Computed values

Q: What does optB88-vdW//rev-vdW-DF2 give for the elementary reaction Ta(NH2)Br3* + H* → Ta(NH2)Br2* + HBr* on ε-TaN(10-11) with N termination (remark: this method puts whole depositions too far uphill)?
A: The reaction energy for separately adsorbed reactants and products is 2.14 eV.

Q: What does rev-vdW-DF2 give for N2* dissociation to 2 N* on Mo(110) pre-covered with 10.7 F atoms/nm² (1.12 nm² of surface per periodic cell) (remark: not checked against measurements; the layer rearranges into a higher form than its reference, and a lower one may exist; the layer has a lower arrangement that the search missed)?
A: The reaction energy for separately adsorbed reactants and products is -1.95 eV.